Calculated properties

## Zr10Ir3Pt3 (space group P-62m), (0001) surface
r²SCAN results
remark: on the ZrPt side of (0001), with the saddle 0.73 eV below the gas
DFT-r2SCAN reaction barrier for H2S dissociation starting from the free molecule and clean surface: 0.00 eV